Calculated properties

| Compound | Space group | Method | net spin moment [μ_B/atom] |
|---|---|---|---|
| monoclinic CsGeBr2Cl | Cm | r2SCAN+rVV10 | 0.00 |